Simulation summary

Q: What does PBEsol give for antimonic oxide [P2<sub>1</sub>/c, No. 14]?
A: The computed bandgap energy is 0.44 eV.
In the lab, Sb2O5 (phase not stated) shows a band gap of 3.0 eV (anodic passive film on the metal).

Task: estimate the PBE+D3(BJ) result for wurtzite ZnSe [P63mc].
Answer: computed bandgap energy 1.28 eV
Experiment gives it a band gap of 2.83 eV (wurtzite, 300 K).

Q: What does PW91 give for AlTi<sub>4</sub>N<sub>3</sub> MAX phase?
A: The computed bandgap energy is 0.00 eV.
Measurements on it find a band gap of 0 eV (a metal, no gap).

Task: estimate the r²SCAN result for lead cadmium sulfide (PbCdS<sub>2</sub>) [P3m1, No. 156] (at p = 4 GPa).
Answer: computed bandgap energy 1.18 eV

Q: What does HSE06@PBE give for beta-quartz silicon(IV) oxide (under uniaxial strain of +1.5% in the [1-100] direction, other dimensions fixed)?
A: The computed bandgap energy is 7.38 eV.
In experiments on unstrained SiO2 (amorphous, fused silica), the band gap is 9.0 eV (298 K).

Q: What does HSE06 give for nickelous oxide [P4<sub>2</sub>/mmc, No. 131] (+2% [100] uniaxial strain)?
A: The computed bandgap energy is 2.27 eV.
In experiments on unstrained NiO (phase not stated), the band gap is 3.7 eV (from high-temperature measurements, conductivity and photoconductivity).

Task: estimate the PBE result for Pd<sub>3</sub>Pt<sub>3</sub>GeSi<sub>2</sub> [P-62m, No. 189] (biaxially strained by +3.6% in the (0001) plane).
Answer: computed bandgap energy 0.00 eV

Task: estimate the HSE06 result for Cs3Bi [Fm-3m].
Answer: computed bandgap energy 0.74 eV
As measured, it has a band gap of 0.55 eV (β).